Computed values

| Formula | Space group | Case | experimental value | Method | Remark | Surface energy σ [J/m2] |
|---|---|---|---|---|---|---|
| trigonal Li5In4(11-20) slab | P-3m1 | 4.7 Å film | - | r2SCAN | doubtful: it includes the strain energy of another functional's geometry | 0.58 |
| CuPt-ordered In2SbAs | R3m | (11-20) surface, 6.8 Å film | - | MACE-MPA-0+D3(BJ) (machine-learned potential) | - | 0.60 |
| TaNb4N5 | I4/m | (001) surface, 6.5 Å film | - | PET-MAD-S 1.6 (machine-learned potential) | - | 1.39 |
| orthorhombic TiCoCuAl(110) slab | Pmm2 | 8.7 Å film | - | r2SCAN | - | 1.63 |
| orthorhombic PtSi(010) slab | Pnma | 5.4 Å film | - | r2SCAN | doubtful: it includes the strain energy of another functional's geometry | 1.58 |
| chalcopyrite ZnGeP2 | I-42d | (110) surface, 7.8 Å film | - | PBE | - | 0.73 |
| hexagonal InBi(11-20) slab | P63/mmc | 4.3 Å film | - | LDA | doubtful: it includes the strain energy of another functional's geometry | 0.44 |
| hexagonal La2O3(0001) slab | - | 12.4 Å film | - | MACE-MPA-0 (machine-learned potential) | - | 0.66 |
| orthorhombic Ti2HfCN2(010) slab | Immm | 6.7 Å film | - | PBE | - | 1.33 |
| HfSiC2 | R3m | (11-20) surface, 9.9 Å film | - | r2SCAN | - | 1.53 |
| hexagonal close-packed Al(10-10) slab | - | 9.8 Å film | Al (fcc, Fm-3m): mean surface energy = 1.169 J/m² (polycrystal, ultrasonic measurement) | PBEsol | - | 0.96 |
| rhombohedral ordered In0.5Al0.5Sb(11-20) slab | R3m | 6.8 Å film | - | LDA | doubtful: it includes the strain energy of another functional's geometry | 0.64 |
| Nb4CNS2 | P-3m1 | (11-20) surface, 6.6 Å film | - | MACE-MPA-0 (machine-learned potential) | - | 1.44 |
| rhombohedral ordered Ga0.5Al0.5Sb(11-20) slab | R3m | 4.3 Å film | - | PBE+D3 | doubtful: it includes the strain energy of another functional's geometry | 0.56 |
| monoclinic ordered Hf0.5Ti0.5Si(010) slab | P21/m | 5.5 Å film | - | PBEsol | - | 2.09 |
| trigonal ordered Hg0.5Zn0.5Te(11-20) slab | P3m1 | 6.7 Å film | - | PET-MAD-S 1.6 (machine-learned potential) | - | 0.23 |